First-principles data

Q: What does MACE-MPA-0 (machine-learned potential) give for intermetallic VRu2Zn (P4/mmm)?
A: The shear modulus (Hill average) is 105.8 GPa, the Young's modulus (Hill average) is 275.0 GPa, the elastic constant C11 is 374.7 GPa, the elastic constant C12 is 206.9 GPa, the elastic constant C13 is 150.4 GPa and the elastic constant C33 is 309.7 GPa.

Q: What does DFT (PBEsol) give for Ba2Sc2Ag2SeS5 (Cm)?
A: The energy of formation is -1.55 eV per atom.